formula  case  theory  remark  ΔE (substituting for Si in bulk TiSi, relative to the main interface site) [eV]  energy of the interstitial configuration in the interior of the TiSi layer, measured from the primary interface site [eV]
C in place of Si at the interface of TiSi(001) on Si(111)  1.95×10¹⁴ per cm²  r2SCAN  another sort of site lies lower; the contact is strongly strained; a lone dopant may differ; an idealized interface; this method failed its lab check  1.76  0.41